Computed values

compound, space group, functional, result
orthorhombic GaRhYSb3, "Cmcm, #63", "the learned potential PET-MAD, at its own relaxed structure and not DFT's", "V_0 (MLIP-relaxed structure) 23.09 Å³ per atom; formation energy from a machine learning potential at its own optimized geometries -0.504 eV atom⁻¹; formation energy with respect to competing phases, with relaxations and energies from the same ML interatomic potential 272 meV per atom"
TiO(CO3), P-1, r²SCAN+rVV10, cell volume per atom 10.8 Å³ per atom